At the HSE06 on r2SCAN geometries level, a Ga atom (bonded to 4 O; 3.91 Å from the defect) at an O vacancy (charge +2; the missing O was bonded to 2 In and 2 Zn; nearest metals Zn at 2.2 Å, In at 2.3 Å, In at 2.4 Å, Zn at 2.5 Å and Zn at 3.4 Å) in amorphous InGaZnO4 (remark: such values missed their lab check; a learned potential made the glass) shows a quadrupole coupling C_Q of ⁷¹Ga of 19.8 MHz.